Computed values

Task: estimate the PBEsol+D3(BJ) result for MgZnSi2Sb3P [P1] (+1.6% uniaxial strain along [001], other dimensions held).
Answer: calculated band gap 0.56 eV